Calculated properties

reaction Ru(tmm)* → Ru(CH2C(CH)CH2)* + H* on Ru(0001), tmm: trimethylenemethane; RPBE//rev-vdW-DF2 (remark: this method puts whole depositions too far uphill); reaction energy with each species adsorbed separately -0.40 eV
the reaction NH2* → NH* + H* on W(110); rev-vdW-DF2 (remark: not checked against measurements); reaction energy with each species adsorbed separately -0.98 eV
reaction Sc(Me-amd)Cp2* → Sc(cyclo[CCHCHCHCH])(Me-amd)(Cp)* + H* on Al/Sc-terminated Al3Sc(111), Me-amd: N,N'-dimethylacetamidinate; r²SCAN+rVV10//rev-vdW-DF2 (remark: this method puts whole depositions too far uphill); reaction energy with each species adsorbed separately -1.16 eV
the reaction HCl* + O* → OH* + Cl* on Mo/Si-terminated tetragonal MoSi2(110); r²SCAN+rVV10//rev-vdW-DF2 (remark: not checked against measurements); reaction energy with each species adsorbed separately -0.81 eV
the reaction HF* + O* → OH* + F* on Rh(211); optB88-vdW//rev-vdW-DF2 (remark: not checked against measurements); reaction energy with each species adsorbed separately -0.79 eV
Co(0001): SiH<sub>3</sub>OC(CH<sub>3</sub>)(CHC(CH<sub>3</sub>)(O))* -> SiH<sub>2</sub>OC(CH<sub>3</sub>)(CHC(CH<sub>3</sub>)(O))* + H*; r²SCAN+rVV10//rev-vdW-DF2 (remark: not checked against measurements; a lower, chelated state may have been missed); reaction energy with each species adsorbed separately -2.37 eV
fluorine-terminated m-HfO<sub>2</sub>(-111) with a F surface density of 18.3 nm⁻², ligand transfer F* + BCl3 → Cl* + BFCl2, which hands Cl to a top Hf atom (originally bonded to 5 F and 3 O; already with 1 Cl in place of as many F), simulation cell with a 1.31 nm² cross-section parallel to the surface; HSE06-D3(BJ)//r²SCAN+rVV10 (remark: not checked against measurements; a surface atom is also pulled from its site; the starting surface has a lower form; the surface is metastable, as it has a lower form); net reaction energy including product desorption, relative to the separated reactants 0.04 eV; reaction energy with products still adsorbed, relative to the separated reactants -0.57 eV; energy to desorb the gaseous product 0.61 eV
Langmuir–Hinshelwood reaction between SiH<sub>4</sub>* and Br* giving SiH<sub>3</sub>* and HBr* on Si-terminated TiSi(210) (axis convention b < c < a); r²SCAN+rVV10//rev-vdW-DF2 (remark: not checked against measurements); reaction energy with each species adsorbed separately 1.22 eV
the reaction CH2C(C)CCH* → CH2CC* + CHC* on Ru/Si-terminated CsCl-type RuSi(110); RPBE//rev-vdW-DF2 (remark: not checked against measurements); reaction energy with each species adsorbed separately 0.03 eV
geminal-silanol-terminated α-quartz SiO<sub>2</sub>(0001) (9.7 OH nm⁻²), etch step (*O)SiF3 + CHF3(g) → *OCHF2 + SiF4(g) (CHF3 breaking the last Si-O back bond; once the site has reacted with 1 HF), computational cell spanning 1.44 nm² in the surface plane; RPBE//r²SCAN+rVV10 (remark: not checked against measurements); energy of the separated products relative to the separated reactants -0.29 eV
bare Mo(110), reaction [CH3O3S]* + MoCl5 → Cl* + [CH3O3S]MoCl4* at a full inhibitor layer of methanesulfonic acid (bound by MeSO3H → CH3SO3* + ½ H2; 5.9 per nm²), 1.54 nm² cell; r²SCAN+rVV10 (remark: not checked against measurements); reaction energy from the separated reactants to the adsorbed products -0.66 eV
the reaction SiCl2N(C(CH3)(NCH(CH3)2))(CH(CH3)2)* → SiClN(C(CH3)(NCH(CH3)2))(CH(CH3)2)* + Cl* on Ni/Si-terminated NiSi(111); optB88-vdW//rev-vdW-DF2 (remark: not checked against measurements; the surface itself rearranges); reaction energy with each species adsorbed separately -0.61 eV
F atom transfer from adsorbed SiFCH3 to the Si-terminated NiSi2(111) surface, leaving SiCH3*; rev-vdW-DF2 (remark: not checked against measurements); reaction energy with each species adsorbed separately -0.24 eV
the reaction Ta(NH)Br2* → Ta(NH)Br* + Br* on N-terminated ε-TaN(10-11); r²SCAN+rVV10//rev-vdW-DF2 (remark: this method puts whole depositions too far uphill); reaction energy with each species adsorbed separately -0.17 eV
BBB(a) → B2(a) + B(a) on the Al-terminated (110) face of Al<sub>3</sub>Ta; r²SCAN+rVV10//rev-vdW-DF2 (remark: not checked against measurements); reaction energy with each species adsorbed separately 0.97 eV
clean copper (111) surface, reaction SiMe2(tBu)(NMe2) → C8H20NSi* + H* (by C-H scission; SiMe2(tBu)(NMe2) = (tert-butyl)(dimethylamino)dimethylsilane), cell footprint 0.88 nm²; optB88-vdW//r²SCAN+rVV10 (remark: not checked against measurements); reaction energy from the separated reactants to the adsorbed products 0.01 eV
surface reaction SiH<sub>3</sub>CH<sub>3</sub>(a) → CH<sub>3</sub>(a) + SiH<sub>3</sub>(a) on (Sc,Si)-terminated ScSi(010) in the c < a < b axis convention; RPBE//rev-vdW-DF2 (remark: not checked against measurements; the program warned about an electronic state); reaction energy with each species adsorbed separately -0.01 eV
a-SiC:H (42 at.% H, Si<sub>40</sub>C<sub>44</sub>H<sub>60</sub>), reaction Si-C + H2 → Si-H + H-C of one molecule with one Si-C bond, attack at Si in 4-fold C coordination, breaking a typical 1.89 Å bond to C, which has 2 H and 2 Si nearest neighbors and bond angles of 105°, 107° and 115° with that bond; r²SCAN+rVV10 (remark: this method missed its lab check on reaction energies; the glass is a bond-switching model); overall reaction energy from the free gas molecule and guest-free glass to the product (negative if downhill) 0.56 eV
amorphous MoO<sub>3</sub> with an OH density of 4.1 nm⁻², as a model of native Mo oxide, reaction [C4H9S]* + MoCl5 → Cl* + [C4H9S]MoCl4 at a full inhibitor layer of butanethiol (bound by BuSH + OH* → C4H9S* + H2O; 4.1 per nm²), less one molecule per cell,, cell footprint 1.46 nm²; rev-vdW-DF2//r²SCAN+rVV10 (remark: not checked against measurements; one patch of a glass that a learned potential made; other bonds change too); energy of the separated products relative to the separated reactants 0.34 eV
loss of one H atom from adsorbed CH<sub>3</sub>N(CH<sub>3</sub>)CH<sub>2</sub>CN(CH<sub>3</sub>)CH<sub>3</sub> to the Ni(111) surface, leaving CH<sub>3</sub>N(CH<sub>2</sub>)CH<sub>2</sub>CN(CH<sub>3</sub>)CH<sub>3</sub>* and H*; rev-vdW-DF2 (remark: not checked against measurements); reaction energy with each species adsorbed separately -0.13 eV
the reaction AlH(Me-amd)* → Al(Me-amd)* + H* on Al-terminated θ-CuAl2(001), Me-amd: N,N'-dimethylacetamidinate; r²SCAN+rVV10//rev-vdW-DF2 (remark: this method puts whole depositions too far uphill); reaction energy with each species adsorbed separately 0.36 eV
reaction AlI* + H* → Al* + HI* on Al-terminated γ-TiAl(110); rev-vdW-DF2 (remark: this method puts whole depositions too far uphill); reaction energy with each species adsorbed separately 2.48 eV
W(CH<sub>3</sub>)<sub>2</sub>* + H* → W(CH<sub>3</sub>)* + CH<sub>4</sub>* on Si-terminated tetragonal WSi<sub>2</sub>(112); r²SCAN+rVV10//rev-vdW-DF2 (remark: this method puts whole depositions too far uphill); reaction energy with each species adsorbed separately 0.54 eV
4H-SiC(0001), with one OH on each top Si atom, reaction O-H* + MoCl5 → O-MoCl4* + HCl, 0.98 nm² cell; HSE06-D3(BJ)//r²SCAN+rVV10 with a CCSD(T) cluster correction (remark: not checked against measurements; on the hexagonally stacked one of this polytype's two terraces); reaction energy from the separated reactants to the adsorbed products -0.84 eV; energy of the separated products relative to the separated reactants -0.53 eV; ΔE<sub>des</sub> (gaseous product) 0.30 eV